{"compound": "niobium silicide (Nb3Si)", "space_group": "I-4", "system": "r2SCAN structure", "method": "HSE06", "areal ballistic conductance for transport normal to the (001) plane [×10¹⁵ S/m²]": 0.137, "areal ballistic conductance for transport normal to the (100) plane [×10¹⁵ S/m²]": 0.207, "areal ballistic conductance for transport normal to the (110) plane [×10¹⁵ S/m²]": 0.205, "areal ballistic conductance for transport normal to the (101) plane [×10¹⁵ S/m²]": 0.156, "areal ballistic conductance for transport normal to the (111) plane [×10¹⁵ S/m²]": 0.167}
{"compound": "rhodium telluride (RhTe)", "space_group": "P63/mmc", "method": "TASK", "remark": "not checked against measurements", "areal ballistic conductance for transport normal to the (0001) plane [×10¹⁵ S/m²]": 0.900, "areal ballistic conductance for transport normal to the (10-10) plane [×10¹⁵ S/m²]": 0.652, "areal ballistic conductance for transport normal to the (11-20) plane [×10¹⁵ S/m²]": 0.667, "areal ballistic conductance for transport normal to the (10-11) plane [×10¹⁵ S/m²]": 0.705, "average Sharvin conductance per unit area over all plane orientations [×10¹⁵ S/m²]": 0.723}
{"compound": "FeB-type YNi", "space_group": "Pnma", "system": "r2SCAN structure, axes b < c < a", "method": "HSE06", "areal ballistic conductance for transport normal to the (001) plane [×10¹⁵ S/m²]": 0.358, "areal ballistic conductance for transport normal to the (100) plane [×10¹⁵ S/m²]": 0.518, "areal ballistic conductance for transport normal to the (010) plane [×10¹⁵ S/m²]": 0.570, "areal ballistic conductance for transport normal to the (110) plane [×10¹⁵ S/m²]": 0.594, "areal ballistic conductance for transport normal to the (101) plane [×10¹⁵ S/m²]": 0.432, "areal ballistic conductance for transport normal to the (011) plane [×10¹⁵ S/m²]": 0.504}
{"compound": "intermetallic LuIrSn", "space_group": "P-62m", "system": "r2SCAN structure", "method": "r2SCAN", "areal ballistic conductance for transport normal to the (0001) plane [×10¹⁵ S/m²]": 0.598, "areal ballistic conductance for transport normal to the (10-10) plane [×10¹⁵ S/m²]": 0.315, "areal ballistic conductance for transport normal to the (11-20) plane [×10¹⁵ S/m²]": 0.315, "areal ballistic conductance for transport normal to the (10-11) plane [×10¹⁵ S/m²]": 0.546}